Compound & Symmetry & Functional & Result & experimental value \\
\hline
monoclinic Cu2(PO4)F & C2/c & r²SCAN and HSE06 & high-frequency relative permittivity 3.21; n 1.79; birefringence Δn 0.027; normal-incidence reflectivity from ε_∞ 0.081; optical polarizability 8.73 Å³ per formula unit; highest polar LO phonon frequency 1159 cm⁻¹ & - \\
orthorhombic Ba2ZnP2 & Cmc2_1 & r²SCAN and r²SCAN+rVV10 & high-frequency relative permittivity 8.76; ionic dielectric constant 8.46; n 2.96; birefringence Δn 0.221; normal-incidence reflectivity from ε_∞ 0.245; optical polarizability 25.5 Å³ per formula unit & - \\
rhombohedral BiFe2ScO6 & R3 & HSE & high-frequency relative permittivity 5.82; n 2.41; birefringence Δn 0.099; normal-incidence reflectivity from ε_∞ 0.171; optical polarizability 17.2 Å³ per formula unit & - \\
monoclinic MgNi2TeO6 & P2_1/c & r²SCAN+U and HSE06 & high-frequency relative permittivity 3.92; ionic dielectric constant 12.3; n 1.98; birefringence Δn 0.085; normal-incidence reflectivity from ε_∞ 0.108; optical polarizability 12.3 Å³ per formula unit & - \\
AgH3C5O3S & P-1 & HSE & high-frequency relative permittivity 3.21; n 1.79; birefringence Δn 0.300; normal-incidence reflectivity from ε_∞ 0.080; optical polarizability 14.6 Å³ per formula unit & - \\
monoclinic Pb3(PO4)2 & C2/c & HSE & high-frequency relative permittivity 3.63; n 1.91; birefringence Δn 0.059; normal-incidence reflectivity from ε_∞ 0.097; optical polarizability 22.1 Å³ per formula unit & refractive index = 1.97 \\
orthorhombic Sc2Se2S & Immm & HSE & high-frequency relative permittivity 7.51; n 2.74; birefringence Δn 0.209; normal-incidence reflectivity from ε_∞ 0.216; optical polarizability 19.0 Å³ per formula unit & - \\
NaMnBi & P4/nmm & r²SCAN+rVV10 and HSE06 & high-frequency relative permittivity 10.1; ionic dielectric constant 3.64; n 3.19; birefringence Δn 0.411; normal-incidence reflectivity from ε_∞ 0.273; optical polarizability 13.9 Å³ per formula unit & - \\
monoclinic TlV5S8 & Cm & r²SCAN and PBEsol+U & high-frequency relative permittivity 21.3; ionic dielectric constant 8.60; n 4.61; birefringence Δn 2.321; normal-incidence reflectivity from ε_∞ 0.414; optical polarizability 53.3 Å³ per formula unit & - \\
MnVO3-I & - & HSE & high-frequency relative permittivity 5.80; n 2.41; birefringence Δn 0.368; normal-incidence reflectivity from ε_∞ 0.171; optical polarizability 7.79 Å³ per formula unit & - \\
triclinic BiAlBr6 & P-1 & HSE & high-frequency relative permittivity 3.78; n 1.94; birefringence Δn 0.141; normal-incidence reflectivity from ε_∞ 0.103; optical polarizability 29.9 Å³ per formula unit & - \\
orthorhombic CsCuAlF6 & Pnma & HSE & high-frequency relative permittivity 2.18; n 1.48; birefringence Δn 0.031; normal-incidence reflectivity from ε_∞ 0.037; optical polarizability 8.56 Å³ per formula unit & - \\